Computed values

beta-Si3N4, As_Si defect, q = +1 by DFT-r2SCAN → distance from As to N (the 4 nearest N) 1.78 Å, stretching force constant between As and N (the 4 nearest N) 18.5 eV/Å²